crystal	space group	case	functional	remark	result
Ba2Li2CS	P-6m2	-	HSE06@PBE	-	computed largest gap near E_F 1.051 eV; computed HOMO-LUMO gap 1.051 eV
rocksalt HfC	Fm-3m	Zr_Hf defect, 1 in 16	PBEsol	doubtful	near-Fermi-level density of states (DOS, window half-width ≈ 0.4 eV) 0.143 states/eV per atom